| Compound | Space group | Case | Theory | Remark | Result |
|---|---|---|---|---|---|
| ilmenite-type magnesium metagermanate | - | point defect Al_Ge | r2SCAN with HSE06 band edges | further charges may be stable | spectral width of the emission at T = 300 K (e⁻ capture, initial q = 0) 0.77 eV |
| kyawthuite (bismuth antimonate) | C2/c, monoclinic | point defect v_Sb | r2SCAN with HSE06 band edges | - | spectral width of the emission at T = 300 K (e⁻ capture, initial q = -2) 0.60 eV |
| sapphire (alumina) | - | point defect Hf_Al | HSE06 hybrid DFT | further charges may be stable | PL band width W(300 K) for hole capture by the 0 state 0.76 eV |
| ordered Hf0.5Zr0.5O2 | P-4m2, tetragonal | point defect v_O, Wyckoff position 2g (0, 0.5, 0.2) | r2SCAN with HSE06 band edges | further charges may be stable | PL band width W(300 K) for hole capture by the 0 state 0.65 eV |
| Ta3LaO9 | P2_1/m, monoclinic | point defect v_La | r2SCAN with HSE06 band edges | By its imaginary polar vibration the perfect crystal would distort at 0 K, and these numbers are for the undistorted form | spectral width of the emission at T = 300 K (e⁻ capture, initial q = -2) 0.74 eV |
| TbBi2O4Br | P4/mmm | Bi on Tb's site | r2SCAN with HSE06 band edges | further charges may be stable | spectral width of the emission at T = 300 K (e⁻ capture, initial q = +1) 0.52 eV |
| lithium scandate (LiScO2) | I4_1/amd, tetragonal | point defect Zr_Sc | r2SCAN with HSE06 band edges | further charges may be stable | PL band width W(300 K) for hole capture by the 0 state 0.70 eV |
| Al10ZnO16 | R3m, rhombohedral | point defect v_Zn | r2SCAN with HSE06 band edges | - | spectral width of the emission at T = 300 K (e⁻ capture, initial q = -1) 0.80 eV |
| zirconia (ZrO2) | Pca2_1, orthorhombic | point defect Ce_Zr | r2SCAN with HSE06 band edges | further charges may be stable | PL band width W(300 K) for hole capture by the -1 state 0.64 eV |
| bismuth thiophosphate (BiPS4) | Ibca, orthorhombic | point defect Fe_Bi, atomic position 8e: 0, 0.25, 0.11 | r2SCAN+rVV10 with HSE06 band edges | further charges may be stable | PL band width W(300 K) for hole capture by the -1 state 0.37 eV |
| fergusonite lutetium niobate | C2/c, monoclinic | point defect Nb_Lu | r2SCAN with HSE06 band edges | - | PL band width W(300 K) for hole capture by the +1 state 0.61 eV |
| calcite-type magnesium carbonate | - | point defect Al_Mg | r2SCAN with HSE06 band edges | further charges may be stable | PL band width W(300 K) for hole capture by the 0 state 0.57 eV |
| Y2O4 | C2/m, monoclinic | point defect v_Y | r2SCAN with HSE06 band edges | further charges may be stable | spectral width of the emission at T = 300 K (e⁻ capture, initial q = -2) 0.83 eV |
| rhombohedral tricalcium silicate | - | point defect N_O, site 9b, x/a = 0.12, y/b = 0.88, z/c = 0.46 | r2SCAN with HSE06 band edges | The perfect crystal gains by a distortion that a defect or a carrier set off in another calculation, so it is probably unstable at 0 K, and these numbers are for the undistorted form | spectral width of the emission at T = 300 K (e⁻ capture, initial q = 0) 0.74 eV |
| GaScSr2S5 | Cmc2_1, orthorhombic | point defect Mg_Ga | r2SCAN with HSE06 band edges | - | spectral width of the emission at T = 300 K (e⁻ capture, initial q = 0) 0.53 eV |
| SnAlCuSe4 | I-4, tetragonal | point defect N_Se | r2SCAN+rVV10 with HSE06 band edges | further charges may be stable | spectral width of the emission at T = 300 K (e⁻ capture, initial q = 0) 0.25 eV |